Calculated properties

monoclinic Ba2Pd(AsO4)2 (C2/m, #12) (wavelength: 193, thickness: 2000, diameter: 50, bias: 3, gap: HSE06, bands: semilocal) was studied in a photodiode's simulation (drift-diffusion, with HSE06's gap and AMSET on r2SCAN's bands), where its photodiode f_3dB equals 0.11 GHz, its QE at 193 nm equals 100 %, its bandwidth × quantum efficiency equals 0.11 GHz and its saturation current density J_sat equals 5.0 A/cm².
Within a photodiode's simulation (drift-diffusion, with HSE06's gap and AMSET on r2SCAN's bands), rhombohedral Ag2InGaO4 (R-3m, #166) (wavelength: 355, thickness: 2000, diameter: 80, bias: 5, gap: HSE06, bands: semilocal) is found to have a photodiode f_3dB of 2.85 GHz, a QE at 355 nm of 73 %, a bandwidth × quantum efficiency of 2.09 GHz and a saturation current density J_sat of 428.2 A/cm².
monoclinic ordered Sb2Se1.5S1.5 (P21/m, #11) was studied in a photodiode's simulation (drift-diffusion, with HSE06's gap and carriers and r2SCAN+rVV10's spectrum) (remark: for evenly absorbed light, since the calculation absorbs none), where its photodiode f_3dB equals 4.23 GHz and its saturation current density J_sat equals 7076.6 A/cm².
Within a photodiode's simulation (drift-diffusion, with HSE06's gap and AMSET on r2SCAN's bands), tetragonal lanthanum oxybromide (P4/nmm, #129) is found to have a photodiode f_3dB of 0.85 GHz, a bandwidth × quantum efficiency of 0.85 GHz, a saturation current density J_sat of 90.4 A/cm² and a QE at 193 nm of 100 %.
monoclinic Ag2In2TeS3 (C2, #5) was studied in a photodiode's simulation (drift-diffusion, with HSE06's gap and carriers and r2SCAN+rVV10's spectrum), where its photodiode f_3dB equals 12.73 GHz, its bandwidth × quantum efficiency equals 2.93 GHz and its saturation current density J_sat equals 3399.5 A/cm².
Within a photodiode's simulation (drift-diffusion, with HSE06's gap and AMSET on r2SCAN's bands), BaTeS3 (Pnma) is found to have a photodiode f_3dB of 3.55 GHz, a bandwidth × quantum efficiency of 2.535 GHz, a saturation current density J_sat of 1705.9 A/cm² and a QE at 405 nm of 71 %.
Within a photodiode's simulation (drift-diffusion, with HSE06's gap and AMSET on r2SCAN's bands), chalcopyrite CuBSe2 is found to have a photodiode f_3dB of 41.38 GHz, a bandwidth × quantum efficiency of 0.101 GHz, a saturation current density J_sat of 11484.1 A/cm² and a QE at 470 nm of 0.00 %.
orthorhombic zinc silicon nitride (Pna21, #33) was studied in a photodiode's simulation (drift-diffusion, with HSE06's gap and AMSET on r2SCAN's bands) (remark: for evenly absorbed light, since the calculation absorbs none), where its photodiode f_3dB equals 4.73 GHz and its saturation current density J_sat equals 740.1 A/cm².
orthorhombic BiSbSe3 (Pnma, #62) was studied in a photodiode's simulation (drift-diffusion, with HSE06's gap and AMSET on r2SCAN's bands), where its photodiode f_3dB equals 5.50 GHz, its bandwidth × quantum efficiency equals 5.50 GHz and its saturation current density J_sat equals 3262.3 A/cm².
Within a photodiode's simulation (drift-diffusion, with HSE06's gap and AMSET on r2SCAN's bands), rhombohedral NaInS2 (R-3m, #166) (wavelength: 250, thickness: 2000, diameter: 50, bias: 3, gap: HSE06, bands: semilocal) is found to have a photodiode f_3dB of 2.48 GHz, a QE at 250 nm of 100 %, a bandwidth × quantum efficiency of 2.48 GHz and a saturation current density J_sat of 163.9 A/cm².
Zn5SeS4 (I-4m2) was studied in a photodiode's simulation (drift-diffusion, with HSE06's gap and AMSET on r2SCAN's bands) (remark: for evenly absorbed light, since the calculation absorbs none), where its photodiode f_3dB equals 15.62 GHz and its saturation current density J_sat equals 4499.0 A/cm².
orthorhombic Hg2TeO5 (Pna21, #33) was studied in a photodiode's simulation (drift-diffusion, with HSE06's gap and AMSET on r2SCAN's bands), where its photodiode f_3dB equals 3.23 GHz, its bandwidth × quantum efficiency equals 3.23 GHz, its saturation current density J_sat equals 423.5 A/cm² and its QE at 193 nm equals 100 %.
Within a photodiode's simulation (drift-diffusion, with HSE06's gap and carriers and r2SCAN+rVV10's spectrum), 2H-WSe2 (P63/mmc) (remark: for evenly absorbed light, since the calculation absorbs none) is found to have a photodiode f_3dB of 70.65 GHz and a saturation current density J_sat of 38254.3 A/cm².
Within a photodiode's simulation (drift-diffusion, with HSE06's gap and AMSET on r2SCAN's bands), Ba2LaAg5S6 (C2/m) is found to have a photodiode f_3dB of 1.23 GHz, a bandwidth × quantum efficiency of 1.23 GHz, a saturation current density J_sat of 109.3 A/cm² and a QE at 355 nm of 100 %.
triclinic KAg3TeSe (P-1, #2) (wavelength: 780, thickness: 2000, diameter: 20, bias: 3, gap: HSE06, bands: semilocal, electron mobility: 600) was studied in a photodiode's simulation (drift-diffusion from r2SCAN+rVV10 and HSE06, with an input set by hand) (remark: with an input set by hand), where its photodiode f_3dB equals 10.50 GHz, its QE at 780 nm equals 100 %, its bandwidth × quantum efficiency equals 10.50 GHz and its saturation current density J_sat equals 990.5 A/cm².
Within a photodiode's simulation (drift-diffusion from r2SCAN and HSE06, with an input set by hand), monoclinic ScOF (P21/c) (wavelength: 193, thickness: 2000, diameter: 50, bias: 3, gap: HSE06, bands: semilocal, electron mobility: 2, hole mobility: 1.5) (remark: with an input set by hand; for evenly absorbed light, since the calculation absorbs none) is found to have a photodiode f_3dB of 0.21 GHz and a saturation current density J_sat of 83.3 A/cm².